BaSi4Sr in #10 by DFT (PBEsol) => average volume per atom 23.8 Å^3/atom